According to r2SCAN's bands fitted to HSE06's (with spin-orbit coupling), Ga4GeSb2Se (I-42m) has a band gap of the bands used, in HSE06 with spin-orbit coupling of 0.51 eV.